Simulation summary

At the RPBE level, Sb lattice diffusion in face-centred cubic Rh (remark: the same calculation in r2SCAN missed its lab check) shows a substitutional Sb energy relative to the most stable Sb site there of 0.00 eV and a relative stability of the Sb_Rh–V_Rh pair (energy above the most stable Sb state there) of 1.30 eV. According to RPBE, migration of antimony in the plane of the coincidence interface between Rh(111) and the Ti-terminated (111) face of TiN (matched at 16:13 surface cells, rotated by 13.9°, TiN strained by -0.4% and -0.4%) (remark: the same calculation in r2SCAN missed its lab check; an idealized interface) has a substitutional Sb energy relative to the most stable Sb site there of 0.00 eV and a relative stability of the Sb_Rh–V_Rh pair (energy above the most stable Sb state there) of 1.07 eV.